* Ag (Fm-3m, no. 225), slip by 1/6[11-2] on the (111) plane, under 3% tensile strain along the plane's normal, counting the work against that constant stress: LDA on r2SCAN geometries (remark: not checked against measurements) unstable stacking fault energy (relaxed only along the normal) 103 mJ/m², fault energy after the whole slip (relaxed only along the normal) 19.3 mJ/m²
* Mo (Im-3m, no. 229), substrate-free layer, 0.63 nm thick, parallel to the (100) plane, 4 atomic layers, with 10.1 F atoms/nm² adsorbed in an ordered layer on the top face, 300 K, current along [001]: DFT (r2SCAN) (remark: not checked against measurements) ballistic conductance per width (Fermi level shifted by -0.2 eV) 7.70 G₀/nm, ballistic conductance per width (Fermi level shifted by -0.1 eV) 7.09 G₀/nm, ballistic conductance per width (Fermi level shifted by +0.1 eV) 6.65 G₀/nm, ballistic conductance per width (Fermi level shifted by +0.2 eV) 6.56 G₀/nm
* amorphous SiBCN (hydrogen content 8 at.%, cell composition Si28B24N54C8H10), one triplet O2 molecule, at one cell's bottleneck, in a ring of 7 Si, 4 B and 11 N atoms, centred 1.86 Å from the nearest atom of the undisturbed glass, closest contact O to H 2.14 Å: rev-vdW-DF2 on r2SCAN+rVV10 geometries (remark: not checked against measurements; the glass is a bond-switching model; the search can miss sites where the gas takes an electron or reacts; for the intact gas, which may also react with the glass) barrier to permeation (highest point of the easiest path through the glass, relative to the free gas) 0.86 eV
* HfSiO4 (I41/amd), vacancy of Hf next to interstitial H, charge -1, C1 symmetry, local vibrational mode: the 2nd highest of 3 found about its light atoms, mainly a stretch of Si-O, in a phonon gap: PBEsol at r2SCAN's lattice (remark: its lab check passed, but had no case like this; further local modes may be missing) harmonic wavenumber 748 cm-1
* CH3C(O)CHC(O)O* → CH3C(CH)O* + CO2* on Cu(111): r2SCAN+rVV10//rev-vdW-DF2 (remark: not checked against measurements) reaction energy (each species adsorbed separately) 0.41 eV
* Pt(CO)2 adsorbed on Si-terminated PtSi(011) (axes b < a < c): rev-vdW-DF2 net Bader charge on the adsorbate -0.44 e, work function change on adsorption (one adsorbate per 1.58 nm²) -0.02 eV, highest harmonic wavenumber of the adsorbate 2025 cm-1
* InGaZnO4 (P2/m), Al on Zn's site next to Li on Zn's site, Ga and Zn ordered in rows, charge 0: DFT (r2SCAN) (remark: such values missed their lab check) initial-state O 1s binding-energy shift from the perfect crystal (one atom 1.3 Å from the defect's centre) 0.03 eV, initial-state O 1s binding-energy shift from the perfect crystal (one atom 1.5 Å from the defect's centre) -0.05 eV, initial-state O 1s binding-energy shift from the perfect crystal (mean over 2 atoms 2.7 Å from the defect's centre, the lower in value of 2 sorts there) -0.45 eV, initial-state O 1s binding-energy shift from the perfect crystal (mean over 2 atoms 2.7 Å from the defect's centre, the higher in value of 2 sorts there) 0.03 eV, initial-state O 1s binding-energy shift from the perfect crystal (one atom 3.3 Å from the defect's centre, the lower in value of 2 sorts there) -0.51 eV, initial-state O 1s binding-energy shift from the perfect crystal (one atom 3.3 Å from the defect's centre, the higher in value of 2 sorts there) 0.02 eV
* As-terminated In0.5Ga0.5As(001)/Al2O3 heterostructure, Al atom (bonded to 4 O at 1.71 to 1.88 Å; 5.8 Å into the amorphous Al2O3 from the interface) in a stack: HSE06 ΔSCF (remark: atoms' shifts narrowly missed their lab check; one small model of the interface; the alloy is an ordered stand-in; the frozen core made Al's shifts 12% off in test molecules) core-level Al 2p binding-energy shift (relative to the mean line inside the amorphous Al2O3) -0.35 eV
* Sr-doped rutile TiO2 with 1 Sr replacing Ti and 2 interstitial H per 8 formula units, lowest arrangement found, stress-free, space group Cm: r2SCAN+rVV10 (remark: not checked against measurements; the rutile cell is partly reconstructed) effective coordination number of Sr 5.7, largest displacement of Sr from its ideal site 0.42 Å, largest displacement of O from its ideal site 0.47 Å, mean bond length of H 0.970 Å, shortest bond of H 0.970 Å, effective coordination number of H 1
* one Ne atom on free-standing monolayer h-BN with a divacancy: r2SCAN+rVV10 (remark: r2SCAN+rVV10 missed its lab check on the few such cases measured; bonds of the sheet break open) energy relative to the free gas (at the transition state for passing through) 2.73 eV, barrier to pass through the sheet from its physisorption well 2.78 eV, barrier from its well within the opening to the highest point of its way through 2.79 eV
* the reaction SiI* + H* → HI* + Si* on Ni/Si-terminated NiSi(111): harmonic transition-state theory on r2SCAN+rVV10//rev-vdW-DF2 (remark: the same calculation in rev-vdW-DF2 missed its lab check on barriers) log10 of the forward rate constant in s⁻¹ (200 °C, per site at unit coverages) -6.3, log10 of the forward rate constant in s⁻¹ (300 °C, per site at unit coverages) -2.9, log10 of the forward rate constant in s⁻¹ (400 °C, per site at unit coverages) -0.6, log10 of the backward rate constant in s⁻¹ (300 °C, per site at unit coverages) 11.1
* gas-phase reaction CrI3 → CrI2 + I: a collision-limit estimate on ωB97M-V//PBE0-D3(BJ) (remark: not checked against measurements) log10 of an upper bound on the high-pressure rate constant in s⁻¹ (200 °C) 3.2, log10 of an upper bound on the high-pressure rate constant in s⁻¹ (300 °C) 5.6, log10 of an upper bound on the high-pressure rate constant in s⁻¹ (400 °C) 7.2
* Al2O3(0001) (α phase, clean surface), C atom (bonded to 2 H, C and Zn, and to Al of the surface; C-C 1.54 Å, C-Zn 2.18 Å, C-surface Al 2.13 Å) of intact adsorbed ZnEt2, coverage 0.73 per nm²: PBEsol ΔSCF on r2SCAN+rVV10 geometries (remark: its lab check passed, but had no case like this; at best metastable, as a reacted form is lower) core-level C 1s binding energy (from the vacuum level of the adsorbate-free surface, calibrated to one measured line) 289.80 eV
* the gas-phase reaction [InI]2 → 2 InI: r2SCAN-D4//PBE0-D3(BJ) dissociation enthalpy at 298 K 82.3 kJ/mol
* the aqueous reaction H2O2 + H16Si10 (SMILES [SiH2]1[SiH]2[SiH2][SiH]3[SiH2][SiH]1[SiH2][SiH]([SiH2]2)[SiH2]3) → H2O + H16OSi10 (SMILES O[Si]12[SiH2][SiH]3[SiH2][SiH]([SiH2][SiH]([SiH2]3)[SiH2]1)[SiH2]2), undissociated molecules at 1 mol/L in pure water, no explicit solvent: ωB97M-V/C-PCM//B3LYP-D4 (remark: checked against only a few measurements) Gibbs energy of reaction at 25 °C -392.3 kJ/mol
* the gas-phase reaction As(NEt2)3 + H2O → As(NEt2)2(OH) + HNEt2: CCSD(T)//PBE0-D3(BJ) (remark: not checked against measurements) reaction enthalpy at 298 K -18.6 kJ/mol
* an adlayer of EtCp on Ru(0001), 1.02 nm² cell: rev-vdW-DF2 (remark: not checked against measurements) mean formation energy per adsorbate (1.0 per nm², against CH4(g) and H2(g)) 4.53 eV, mean formation energy per adsorbate (2.0 per nm², against CH4(g) and H2(g)) 4.73 eV, mean formation energy per adsorbate (2.9 per nm², against CH4(g) and H2(g)) 4.93 eV, mean formation energy per adsorbate (3.9 per nm², against CH4(g) and H2(g)) 5.63 eV
* clean (111) surface of rhodium, C atom (in C10H10Co2O4; bonded to O and Co, and to Rh of the surface) of reacted dicobalt hexacarbonyl tert-butylacetylene (split into C10H10Co2O4 (on Rh) and 2 × CO (on Rh)), coverage 1.01 per nm²: r2SCAN+rVV10 (remark: other products may be lower) bond length C-O 1.17 Å, bond length C-Co 1.85 Å, bond length C-Rh (to the surface) 2.01 Å, height above the adsorbate-free surface's top heavy atom 2.1 Å
* RuSi (Pm-3m, no. 221), free-standing [110] NW (diameter 0.55 nm), 8 atoms per repeat, as Ru4Si4: RPBE on rescaled r2SCAN geometries (remark: this method missed its lab check on elements' work functions) work function 4.28 eV
* the gas-phase ion-pair formation e⁻ + CH2FCH2 → C2H4⁺ + F⁻ + e⁻, parent molecule: 2-fluoroethyl radical: r2SCAN-D4//ωB97X-D3(BJ) (remark: not checked against measurements) thermochemical threshold energy at 0 K 9.14 eV
* clean (101)-oriented anatase-type TiO2 surface, surface Ti atom (bonded to 4 O, and to 2 F of the adsorbate; 0.6 Å below the adsorbate-free surface's top heavy atom) beside reacted F2 (split into 2 × F (on Ti)), coverage 0.86 per nm²: r2SCAN+rVV10 (remark: other products may be lower) shortest bond length Ti-O 1.91 Å, longest bond length Ti-O 2.04 Å, shortest bond length Ti-F (to the adsorbate) 1.77 Å, longest bond length Ti-F (to the adsorbate) 2.01 Å
* surface reaction hfac(ads) + CH3OH(ads) → Hhfac(ads) + CH3O(ads) on Ir(111), Hhfac: hexafluoroacetylacetone (enol), hfac: hexafluoroacetylacetonate: optB88-vdW//rev-vdW-DF2 (remark: not checked against measurements) reaction energy (each species adsorbed separately) 0.15 eV
* gas-phase reaction Al(C2H5)2(MeCp) → Al(C2H5)(MeCp)(CH2) + CH3: RPBE//PBE0-D3(BJ) (remark: not checked against measurements) reaction enthalpy at 298 K 305.9 kJ/mol
* a-Si3N4 with 4.3 NH2/nm² and 4.3 NH/nm², reaction N-H* + Ru(EtCp)2 → N-Ru(EtCp)* + EtCpH (Ru(EtCp)2 = bis(ethylcyclopentadienyl)ruthenium) at a full inhibitor layer of dichlorodimethylsilane (bound by SiMe2Cl2 + H* → SiC2H6Cl* + HCl; 2.6 per nm²), less one molecule per cell,, 1.16 nm² cell: r2SCAN+rVV10 (remark: one patch of a glass that a learned potential made; the slab has a lower form) reacting H-C distance at the transition state 1.38 Å, reacting Ru-N distance at the transition state 2.18 Å, reacting N-H distance at the transition state 1.36 Å, reacting Ru-C distance at the transition state (shortest of 5) 2.17 Å, reacting Ru-C distance at the transition state (longest of 5) 3.05 Å